We ran r2SCAN+rVV10 on MnPt2Se6 (C2/m) and found that its volume per atom is 22.4 Å^3/atom.

When Cs2MnF4 (cesium tetrafluoromanganate(II)) (I4/mmm) (gap: HSE06, wavelength: 589, thickness: 500) is calculated with r2SCAN+U with independent particles and HSE06's gap, the polarization anisotropy of the absorption onset is 0.10 eV, the optical absorption coefficient α at 589 nm is 0.00 per μm, the maximum theoretical power conversion efficiency (PCE) of a solar absorber layer 500 nm thick is 0.0 %, the ion-clamped dielectric constant within the independent-particle approximation (IPA) is 2.40 and the Vd is 72.5.

We ran r2SCAN+rVV10 on the (20-1) AlSn16(BF4)7F28 surface (Cm) and found that its γ_surf is 0.21 J m-2.

We ran r²SCAN on the (11-21) UCo4B surface (P6/mmm) and found that its γ_surf is 2.46 J m-2.

When the (113) Pt5SnSi surface (P4/mmm) is calculated with r²SCAN, the γ_surf is 1.68 J m-2.

We ran PBEsol on La3Co4Si4 (I-43m) and found that its formation energy from the elements is -0.70 eV per atom.

When a substitutional Au impurity at the Mg site (Au_{Mg}) in Mg3Se2S (Cc) is calculated with r2SCAN+rVV10, against HSE06's band edges, the donor ionization energy is 3.12 eV, the defect acceptor level above the valence band edge is 1.59 eV and the distance of the deepest charge transition level from the closer band edge is 1.59 eV.

When Rh7Zn (Fm-3m) is calculated with r²SCAN, the rms electron velocity at the Fermi level is 5.61 10⁵ m/s, the Drude plasma frequency for E ∥ a is 7.35 eV, the b-axis plasma frequency is 7.35 eV and the c-axis plasma energy ħω_p is 7.35 eV.